Simulation summary

At the r²SCAN+rVV10//rev-vdW-DF2 level, atomic C on O-precovered Ru(0001) (11.8 O/nm²) (lateral cell area: 1.02 nm²) (remark: the same calculation in rev-vdW-DF2 missed its lab check on clean surfaces) shows a formation energy (against CH4(g) and H2(g)) of 3.02 eV and a change in adsorption energy from the clean surface (positive if weaker) of 1.88 eV.

At the rev-vdW-DF2 level, CF3 adsorbed on the Mo(110) surface (remark: this method missed its lab check) shows a formation energy (against HF(g), CH4(g) and H2(g)) of 1.85 eV.

At the HSE06 (relaxed in HSE06) level, F interstitial in amorphous InGaZnO4 (cooling rate 270 K/ps) (site where it relaxes to a fluoride ion in the -1 charge state, F coordinated to Ga (2.06 Å) and In (2.21 Å), Fermi level at the CBM, relative to ½F2) (remark: a learned potential made the glass; not checked against measurements; one site in one model; includes a lasting rearrangement of the glass) shows a formation energy (charge -1) of -3.03 eV.

At the optB88-vdW//rev-vdW-DF2 level, CCO on O-precovered Rh(211) (16.9 O/nm²) (lateral cell area: 1.07 nm²) (remark: the same calculation in rev-vdW-DF2 missed its lab check on clean surfaces; the surface itself rearranges; the layer rearranges into a lower form than its reference; may include a further rebuilding of the surface; the layer is metastable) shows a formation energy (against CH4(g), H2O(g) and H2(g)) of 3.43 eV and a change in adsorption energy from the clean surface (positive if weaker) of 0.91 eV.